α-quartz SiO2 [#154], (C_Si + C_Si) complex, charge +1, C1 symmetry, local vibrational mode: the highest of 5, mainly a stretch of O-C | r²SCAN | share of the mode's kinetic energy (on the defect's C with the shorter distance to its nearest O) 0.65 | share of the mode's kinetic energy (on an O 1.20 Å from the defect's C) 0.34 | angle of the motion from the c axis (for the defect's C with the shorter distance to its nearest O) 55 degrees
amorphous form of Ga2O3, Ga atom (with a share of the trapped electrons; neighbours O at 1.88, 1.88 and 1.94 Å; nearest metal Ga at 2.46 Å; 1.31 Å from the defect) at an O vacancy holding one H (charge -1; as H on metal; the missing O was bonded to 3 Ga; nearest metals Ga at 1.3 Å, Ga at 1.8 Å, Ga at 2.5 Å, Ga at 3.0 Å and Ga at 3.1 Å) | r²SCAN (remark: not checked against measurements; a learned potential made the glass; metals trap two of the electrons, and in HSE06 such forms are almost never as stable as charge +1; without the cell's charged background, about 0.2 eV higher per unit of positive charge; with the core hole its sign may differ) | initial-state Ga 1s binding-energy shift (relative to its element's mean in the defect-free film) 0.31 eV | initial-state Ga 1s binding-energy shift (relative to the same atom without the defect) 0.48 eV
gaseous SiFClBr, name: bromochlorofluorosilyl radical | r2SCAN-D4//ωB97X-D3(BJ) (remark: not checked against measurements) | vertical ionization energy 9.36 eV | vertical electron affinity 1.68 eV | adiabatic electron affinity 2.67 eV | anion vertical detachment energy 3.45 eV
deposition reaction MoCl4 + 6 SiH2I2 → MoSi2 + SiCl4 + 3 SiI4 + 6 H2 (solid MoSi2, all other species gaseous) | CCSD(T) with measured sublimation enthalpies and rev-vdW-DF2's formation energy of the solid | reaction enthalpy at 298 K -5.67 eV
amorphous Ga-Zn oxide (Ga:Zn = 5:1), H atom (neighbours Ga at 1.57 Å (which has 3 O); nearest O at 2.26 and 2.42 Å) at an O vacancy holding one H (charge 0; as H on metal; the missing O was bonded to 2 Ga and 1 Zn; nearest metals Ga at 1.7 Å, Ga at 1.8 Å, Zn at 2.4 Å, Ga at 2.9 Å and Ga at 3.1 Å) | HSE06 on r2SCAN geometries (remark: not checked against measurements; a learned potential made the glass; this form is never the stable one in HSE06) | isotropic ¹H hyperfine coupling 4 MHz | principal ¹H hyperfine value (smallest in size) 2.0 MHz | principal ¹H hyperfine value (middle in size) 2.5 MHz | principal ¹H hyperfine value (largest in size) 7.5 MHz
SiHCl on the Si-terminated (111) surface of NiSi2 | rev-vdW-DF2 | net Bader charge on the adsorbate -0.01 e | work function change on adsorption (one adsorbate per 1.15 nm²) 0.30 eV | highest harmonic wavenumber of the adsorbate 2109 cm-1
amorphous SiBCN network in which 8% of the atoms are hydrogen (simulation cell Si28B24N54C8H10), reaction Si-N + NH3 → Si-NH2 + H-N of one molecule with one Si-N bond, one reaction site chosen for its low-lying saddle point, scissile bond 1.71 Å, target Si with a first shell of 2 N and 1 C, leaving N shared by 3 Si at 112° and 114° to the scissile bond | transition-state theory on r2SCAN+rVV10 (remark: not checked against measurements; the glass is a bond-switching model; this glass's gap and easiest reactions may be those of defects; may be several orders of magnitude too high; the attacked bond doesn't fully break; no tunnelling or back reaction) | log10 of the rate constant in s⁻¹ (once the molecule is beside the bond, 25 °C) -9.7 | log10 of the rate per bond in s⁻¹ (in equilibrium with the gas at 1 bar, 25 °C) -9.7
amorphous form of InGaZnO4, O atom (bonded to 1 In, 1 Ga and 1 Zn; to 1 In, 1 Ga and 2 Zn without the defect; 2.57 Å from the defect) at an O vacancy (charge +2; the missing O was bonded to 1 In, 1 Ga and 1 Zn; nearest metals In at 2.1 Å, Zn at 2.2 Å, Ga at 2.4 Å, Zn at 2.9 Å and Zn at 3.0 Å) | HSE06 on r2SCAN geometries (remark: such values missed their lab check; a learned potential made the glass) | quadrupole coupling C_Q of ¹⁷O 2.40 MHz
an isolated pair of neutral V and Sr atoms, lowest electronic state found | scalar-relativistic r2SCAN | highest occupied orbital energy (0.6 Å apart) -4.80 eV | highest occupied orbital energy (0.7 Å apart) -4.39 eV | highest occupied orbital energy (0.8 Å apart) -5.18 eV | highest occupied orbital energy (0.9 Å apart) -4.66 eV | highest occupied orbital energy (1 Å apart) -3.90 eV | highest occupied orbital energy (1.1 Å apart) -3.52 eV
amorphous Si3N4 with 4.3 NH2 and 4.3 NH per nm², reaction NH2* + CF3C2H4SH → C3H4F3S* + NH3, 1.16 nm² cell, gas at 10 Pa | transition-state theory on r2SCAN+rVV10 (remark: not checked against measurements; its edge-sharing tetrahedra may be unusually reactive; one patch of a glass that a learned potential made; the slab has a lower form) | Arrhenius activation energy of desorption of the gaseous product (250 °C) 0.43 eV | log10 of the prefactor of desorption of the gaseous product in s⁻¹ (250 °C) 14.8 | log10 of the rate constant of desorption of the gaseous product in s⁻¹ (250 °C) 10.6
an adlayer of Al(CH3) on Al/Co-terminated CoAl(110), 0.91 nm² cell | r2SCAN+rVV10//rev-vdW-DF2 (remark: not checked against measurements; the program warned about an electronic state; the slab's lower magnetic state isn't used) | mean formation energy per adsorbate (5.5 per nm², against Al(s), CH4(g) and H2(g)) -1.10 eV
wurtzite Al0.75Sc0.25N with Y on 4.17% of the cation sites, stress-free, one quasi-random Al34Sc12Y2N48 cell | GGA-PBEsol (remark: not checked against measurements) | lattice constant a 3.255 Å | lattice constant c 5.012 Å
amorphous oxide with a metal composition of In:Ga:Zn = 1:3:6, O atom (bonded to 1 In, 1 Ga and 1 Zn; 2.25 Å from the defect) at interstitial H (charge +1; as a hydroxyl; nearest metals Zn at 2.5 Å, Zn at 2.5 Å, In at 2.7 Å, Ga at 2.9 Å and Zn at 3.0 Å) | HSE06 on r2SCAN geometries (remark: such values missed their lab check; a learned potential made the glass; the structure isn't a minimum in HSE06) | quadrupole coupling C_Q of ¹⁷O 4.22 MHz
amorphous In-Ga-Zn oxide (In:Ga:Zn = 4:2:3), H atom (of a hydroxyl; nearest O at 0.977 and 1.86 Å; its O has Zn at 1.89 Å (which has 4 O), Zn at 1.93 Å (4 O)) at interstitial H (charge +1; as a hydroxyl; nearest metals Zn at 2.4 Å, Zn at 2.5 Å, Zn at 2.6 Å, In at 2.8 Å and In at 3.6 Å) | LAK on r2SCAN geometries (remark: such values missed their lab check, which had only other elements; a learned potential made the glass; includes a lasting rearrangement of the glass) | quadrupole coupling C_Q of ²H 0.252 MHz | field-gradient asymmetry η 0.08
amorphous In-Ga-Zn oxide (In:Ga:Zn = 2:1:1), In atom (bonded to 5 O at 2.04 to 2.22 Å), defect-free, quenched sample 2 | r²SCAN (remark: such values missed their lab check, which had only other elements; a learned potential made the glass) | quadrupole coupling C_Q of ¹¹⁵In 258 MHz | field-gradient asymmetry η 0.86
an isolated pair of neutral Fe and Nb atoms, lowest electronic state found, head-on collision, by centre-of-mass energy | scalar-relativistic ωB97M-V (remark: not checked against measurements) | distance of closest approach (at 1 eV) 1.611 Å | distance of closest approach (at 3 eV) 1.516 Å | distance of closest approach (at 10 eV) 1.371 Å | distance of closest approach (at 30 eV) 1.203 Å | distance of closest approach (at 100 eV) 0.989 Å | distance of closest approach (at 300 eV) 0.793 Å